DFT results

## a 3-atom Al cluster on Ru(0001), with a quarter layer of O in hcp hollows (2×2)
r2SCAN+rVV10 results
remark: the slab's magnetism may be an artefact; this method missed its lab check; reactions weren't searched for, so a lower one may exist
energy of a form that breaks surface bonds, relative to the lowest intact form: -2.40 eV

## H$_{2}$ on the bare tungsten (110) surface, molecularly adsorbed at 0.88 per nm²
rev-vdW-DF2 results
remark: the same calculation in r2SCAN+rVV10 missed its lab check; partly dissociated, with a bond stretched by over 18%; at best metastable, as a reacted form is lower in r2SCAN+rVV10
adsorption energy (negative if bound): -0.43 eV

## α-cristobalite SiO$_{2}$ cut along the (101) plane and hydroxylated to 4.9 Q³ Si–OH groups per nm², etch step (*O)2(*S)SiF + HCl(g) → (*O)2SiClF + *SH (HCl breaking the Si-S back bond; S in place of one of the site's O neighbours), 1.63 nm² supercell
HSE06-D3(BJ)//r2SCAN+rVV10 with a ωB97M-V cluster correction results
remark: r2SCAN+rVV10 missed its lab check on barriers
activation barrier (from the adsorbed state): 1.40 eV
transition-state energy (relative to the separated reactants): 1.10 eV
reverse barrier: 0.49 eV
overall barrier (largest rise from any state to a later one): 1.40 eV

## β-Si$_{3}$N$_{4}$(0001) surface with 6.0 NH$_{2}$ and 6.0 NH groups per nm², N atom (in ClH7HfN3Si; bonded to H, Si and Hf) of the adsorbed product of the step Hf-N-H* + SiH2Cl2 → Hf-N-SiH2Cl* + HCl (earlier: HfCl4 binds at N-H and loses Cl as HCl, then NH3 replaces the grafted group's Cl with NH2, releasing HCl (three times)), areal coverage of 0.67 per square nanometer
r2SCAN on r2SCAN+rVV10 geometries results
remark: the product may have lower forms
Bader charge of N (ground state): -1.75 e
Bader charge of N (with the core hole, counting its charge): -1.45 e
adsorbate's gain of Bader electrons with the core hole (which overstates the charge transfer): 0.20

## the reaction CH3N(CH)NH2* → CH3NCH* + NH2* on Rh(111)
harmonic transition-state theory on rev-vdW-DF2 results
remark: this method missed its lab check on barriers
log10 of the forward rate constant in s⁻¹ (200 °C): 11.3
log10 of the forward rate constant in s⁻¹ (300 °C): 11.7
log10 of the forward rate constant in s⁻¹ (400 °C): 12.0
log10 of the backward rate constant in s⁻¹ (300 °C, per site at unit coverages): -1.0

## TiN(111) with a full monolayer of O at the next-layer N lattice sites and 1/3 ML H bonded to O, reaction OH* + AcOH → OAc* + H2O (AcOH = acetic acid), surface cell area 0.93 nm², p = 10 Pa
transition-state theory on r2SCAN+rVV10 results
remark: this method missed its lab check on sticking probabilities; a lower path may exist; the saddle may be that of another motion
Arrhenius activation energy of the reaction from the adsorbed state (250 °C): 2.57 eV
log10 of the prefactor of the reaction from the adsorbed state in s⁻¹ (250 °C): 12.2
log10 of the rate constant of the reaction from the adsorbed state in s⁻¹ (250 °C): -12.5
log10 of the reverse rate constant in s⁻¹ (250 °C): -10.0
log10 of the reaction probability per collision (250 °C): -21.1

## amorphous Si$_{2}$N$_{2}$O with surface coverages of 1.7 nm⁻² for NH$_{2}$, 3.4 nm⁻² for OH and 3.4 nm⁻² for NH, reaction O-H* + Ru(tmm)(CO)3 → O-Ru(CO)3(tmm·H)* (Ru(tmm)(CO)3 = tricarbonyl(trimethylenemethane)ruthenium) at a full inhibitor layer of (dimethylamino)trimethylsilane (bound by SiMe3(NMe2) + H* → SiC3H9* + C2H7N; 2.5 per nm²), surface cell area 1.18 nm², p = 10 Pa
transition-state theory on r2SCAN+rVV10 results
remark: not checked against measurements; from a constrained structure, not a true saddle; its edge-sharing tetrahedra may be unusually reactive; one patch of a glass that a learned potential made; the final products' energy is unknown; the slab has a lower form; with estimated vibrations
log10 of the net rate per site in s⁻¹, ignoring competing reactions (150 °C): -40.0
log10 of the net rate per site in s⁻¹, ignoring competing reactions (250 °C): -32.5
log10 of the net rate per site in s⁻¹, ignoring competing reactions (350 °C): -27.4

## non-crystalline In–Ga–Zn oxide with [In]:[Ga]:[Zn] = 10:1:1, In atom (bonded to 5 O at 2.03 to 2.29 Å), quenched sample no. 2, free of defects
r2SCAN meta-GGA results
remark: such values missed their lab check, which had only other elements; a learned potential made the glass
quadrupole coupling C_Q of ¹¹⁵In: 228 MHz
field-gradient asymmetry η: 0.86

## CaPb$_{3}$ in Pm$\bar{3}$m, after r2SCAN structural relaxation
DFT (PBEsol) results
remark: the lattice has imaginary phonons at 295 K in one or more functionals
mean Fermi velocity: 9.17 ×10⁵ m/s

## Al$_{3}$Sc in Pm$\bar{3}$m, 0.2 at.% Al-rich
PBEsol + transition-state theory with r2SCAN vibrations results
remark: the same calculation in r2SCAN missed its lab check on diffusion in compounds; a lower path may exist
Arrhenius activation energy at 300 °C of the net-transport (not tracer) diffusivity of Al: 2.70 eV
log10 of the net-transport (not tracer) diffusivity of Al in cm²/s at 100 °C: -36.9
log10 of the net-transport (not tracer) diffusivity of Al in cm²/s at 300 °C: -24.2
log10 of the net-transport (not tracer) diffusivity of Al in cm²/s at 400 °C: -20.7

## monoclinic ZrO$_{2}$($\bar{1}$11), hydroxylated (4.5 bridging OH per nm²), reaction [C4H10O3P]H* + MoCl5 → [C4H10O3P]MoCl4* + HCl at a full inhibitor layer of butylphosphonic acid (bound by BuPO3H2 + OH* → PC4H10O3* + H2O; 4.5 per nm²), less one molecule per cell,, 1.33 nm² surface unit cell
optB88-vdW//r2SCAN+rVV10 results
remark: not checked against measurements; a chelated product may be lower; the reference layer relaxed to a lower form; the separated products may be too high
reaction energy (from the separated reactants to the separated products): -0.22 eV

## gas-phase dissociative ionization e⁻ + TiCl(OMe)3 → TiCl(OMe)2 + OCH3⁺ (rearranged) + 2 e⁻
B2GP-PLYP-D3(BJ)//ωB97X-D3(BJ) results
remark: not checked against measurements
thermochemical threshold energy at 0 K: 11.33 eV

## gaseous PN, name: phosphorus mononitride
B2GP-PLYP-D3(BJ)//ωB97X-D3(BJ) results
remark: spin-contaminated
vertical ionization energy: 12.06 eV

## the reaction SiCl2CH2CHCH2* → CH2CHCH2* + SiCl2* on Si-terminated NiSi2(111)
rev-vdW-DF2 results
remark: this method missed its lab check
activation barrier from the adsorbed reactant: 1.18 eV

## normal spinel MgAl$_{2}$O$_{4}$, chlorine atom occupying an oxygen lattice site (Cl$_{O}$), optimal growth conditions for doping, Cl at -2.88 eV and O at -5.51 eV on a chemical-potential scale where the pure elements are 0
r2SCAN with HSE06 band edges results
remark: not converged with the cell's size; not checked against measurements
formation energy with Fermi level at valence band top (charge +1): -2.21 eV
formation energy with Fermi level at valence band top (charge -1): 12.44 eV
formation energy with Fermi level in mid gap: 1.39 eV

## Si, interstitial iron atom (Fe$_{i}$), charge 0, spin 1, about Td symmetry, nucleus: Si with 4 Si at 2.34 to 2.36 Å, 4.74 Å from the atom with the most spin, mean of 4 alike
DD-PBE0 on HSE06 geometries results
remark: the isotropic part lacks core polarization
isotropic ²⁹Si hyperfine coupling a: 4.60 MHz
axial ²⁹Si hyperfine coupling b (A∥ = a + 2b): -0.38 MHz

## Al$_{7}$BN$_{8}$ in Cm, tin atom occupying a boron lattice site (Sn$_{B}$), chemically ordered alloy, elemental reservoirs (Δμ$_{i}$ = 0 for all species)
rev-vdW-DF2 with HSE06 band edges results
remark: not converged with the cell's size; not checked against measurements
formation energy with Fermi level in mid gap: 1.61 eV
most stable charge with Fermi level in mid gap: 1 e

## a-InGaZnO$_{4}$ (low density, 5.53 g/cc), Ga atom (bonded to 4 O; 4.00 Å from the defect) at interstitial H (charge +1; as a hydroxyl; nearest metals Ga at 2.3 Å, In at 2.8 Å, In at 2.9 Å, In at 3.2 Å and In at 3.3 Å)
r2SCAN meta-GGA results
remark: not checked against measurements; a learned potential made the glass; without the cell's charged background, about 0.2 eV higher per unit of positive charge; with the core hole its sign may differ
initial-state Ga 1s binding-energy shift (relative to its element's mean in the defect-free film): 0.06 eV
initial-state Ga 1s binding-energy shift (relative to the same atom without the defect): 0.11 eV

## wurtzite Al$_{0.75}$Sc$_{0.25}$N doped with 16.7% Ga on the cation sites, (0001) film, -3% epitaxial strain, one Al$_{28}$Sc$_{12}$Ga$_{8}$N$_{48}$ SQS supercell
r2SCAN+rVV10 results
density: 3.965 g/cm³
effective polar phonon frequency (perpendicular to c): 637 cm-1
effective polar phonon frequency (along c): 569 cm-1

## cubic BAs in F$\bar{4}$3m, interstitial aluminum atom (Al$_{i}$), defects of charge +1, ignoring scattering from mobile carriers
r2SCAN + T-matrix and Boltzmann transport results
remark: this method missed its lab check on dopants that give free carriers; rough, as its electronic state depends on the k-points
threshold defect concentration (lowering the lattice thermal conductivity at 300 K by 10%): 2.9e+17 cm⁻³
threshold defect concentration (lowering the lattice thermal conductivity at 300 K by 50%): 3.2e+18 cm⁻³

## a-GaZnO (Ga:Zn = 1:5), Ga atom (bonded to 4 O; 3.98 Å from the defect) at an O vacancy holding one H (charge -1; as H on metal; the missing O was bonded to 1 Ga and 3 Zn; nearest metals Zn at 1.4 Å, Zn at 1.9 Å, Zn at 2.0 Å, Ga at 2.3 Å and Zn at 3.3 Å)
HSE06 on r2SCAN geometries results
remark: such values missed their lab check; a learned potential made the glass; it may ionize in a larger cell; metals trap two of the electrons, and in HSE06 such forms are almost never as stable as charge +1; the sign means little, as η is near 1
quadrupole coupling C_Q of ⁷¹Ga: 19.2 MHz

## second transition state in the aqueous cleavage of the Si-N bond of Si(SiH3)(NH2)2-NHSiH3 (a cluster model of silicon-rich nitride) by H3PO4, 3 further explicit waters, etchant at 1 mol/L, associative path; at this point: 2 H transfers
ωB97M-V/SMD//B3LYP-D4 results
Si-N Wiberg bond order (bond to the leaving group): 0.80
intrinsic atomic orbital charge on the central Si: 1.37 e
intrinsic atomic orbital charge on the leaving N: -1.16 e

## amorphous In2O3, O atom (bonded to 4 In; 3.25 Å from the defect) at an O vacancy (charge 0; the missing O was bonded to 3 In; nearest metals In at 1.5 Å, In at 1.8 Å, In at 3.0 Å, In at 3.6 Å and In at 3.7 Å)
HSE06 on r2SCAN geometries results
remark: such values missed their lab check; a learned potential made the glass; the sign means little, as η is near 1
quadrupole coupling C_Q of ¹⁷O: -2.54 MHz

## H$_{3}$O⁺-assisted cleavage of the Si–N bond of Si(NH$_{2}$)$_{2}$(OH)-NHSiH$_{3}$ (a Si3N4 model cluster) by H$_{3}$PO$_{4}$ in water, associative route in 1 M pre-associated etchant with 3 extra explicit solvent waters
ωB97M-V/C-PCM//B3LYP-D4 results
remark: this method missed its lab check
Gibbs energy of the third intermediate relative to the separated reactants (adduct, 25 °C): -82.4 kJ/mol
Gibbs energy of the product complex relative to the separated reactants (25 °C): -140.0 kJ/mol

## a-Ta$_{2}$O$_{5}$ slab with 4.7 surface OH per nm², reaction O-H* + Si(nPr)(OMe)3 → O-Si(nPr)(OMe)2* + MeOH (Si(nPr)(OMe)3 = trimethoxy(propyl)silane), 1.27 nm² surface unit cell
r2SCAN+rVV10 results
remark: one patch of a glass that a learned potential made; the saddle may be that of another motion; the slab has a lower form
Bader charge of the reacting H atom at the transition state: 0.65 e
Bader charge of the reacting Si atom at the transition state: 3.21 e

## Me2AlCl on bare Re(0001), molecularly adsorbed at 0.95 per nm²
rev-vdW-DF2 results
remark: at best metastable, as a reacted form is lower in r2SCAN+rVV10
shortest bond from adsorbate Al to surface Re: 2.63 Å

## bare Mo(110), Cl atom (in AlCl; bonded to Al) of reacted AlCl3 (split into AlCl (on Mo) and 2 × Cl (on Mo)), coverage 0.89 per nm²
r2SCAN ΔSCF on r2SCAN+rVV10 geometries results
remark: its lab check passed, but had no case like this; other products may be lower; a charge-transfer final state, so the main line may lie higher
core-level Cl 2p3/2 binding energy (from the Fermi level, calibrated to one measured line): 198.71 eV

## AlH(CH3)Cl adsorbed on Al-terminated Al3Ti(110)
r2SCAN+rVV10//rev-vdW-DF2 results
remark: the same calculation in rev-vdW-DF2 missed its lab check; some starts fell apart, so it may be short-lived
adsorption energy (negative if bound): -1.97 eV
formation energy (against Al(s), CH4(g), HCl(g) and H2(g)): -1.92 eV

## dissociation of aqueous [In(C$_{2}$H$_{4}$NO$_{2}$)(H$_{2}$O)$_{4}$]²⁺ into [In(C$_{2}$H$_{4}$NO$_{2}$)(OH)(H$_{2}$O)$_{3}$]⁺ and H⁺, ligand, in any protonation state: glycinate
r2SCAN-D4/SMD//B3LYP-D4 with no outer waters and a literature proton hydration energy results
remark: the same calculation in ωB97M-V/SMD missed its lab check; the method's mean absolute error on like measurements is 4.0 log units
pKa at 25 °C: 1.1

## SiH$_{3}$Cl(ads) → SiH$_{2}$Cl(ads) + H(ads) on MoSi$_{2}$(112) (tetragonal, Si termination, O precoverage 12.1 nm⁻²), 1.24 nm² surface supercell
rev-vdW-DF2 results
remark: this method missed its lab check on clean surfaces' barriers; the layer has a lower arrangement that the search missed; the surface itself rearranges; may include a further rebuilding of the surface; it binds differently on the clean surface
energy of the transition state less that on the clean surface, both relative to the gas: 0.87 eV

## oxygen vacancy (V_O) in amorphous indium gallium zinc oxide with In:Ga:Zn = 1:4:1, model 6 (174 atoms/cell)
HISS + transition-state theory with r2SCAN prefactors results
remark: a learned potential made the glass; not checked against measurements; the highest saddle's energy is only estimated
log10 of the defect's diffusivity in cm²/s (at 100 °C, Fermi level at the conduction band minimum, with trapping at charge 0): -44.3
log10 of the defect's diffusivity in cm²/s (at 200 °C, Fermi level at the conduction band minimum, with trapping at charge 0): -35.2
log10 of the defect's diffusivity in cm²/s (at 300 °C, Fermi level at the conduction band minimum, with trapping at charge 0): -29.4
log10 of the defect's diffusivity in cm²/s (at 400 °C, Fermi level at the conduction band minimum, with trapping at charge 0): -25.2

## Al$_{0.75}$Sc$_{0.25}$N:Ca (rock salt, 6.25 cation% Ca, 2.08% of N sites vacant for charge compensation), stress-free, Al$_{33}$Sc$_{12}$Ca$_{3}$N$_{47}$ SQS supercell, one configuration
r2SCAN+rVV10 results
effective coordination number of N: 5.5
mean bond length of N: 2.083 Å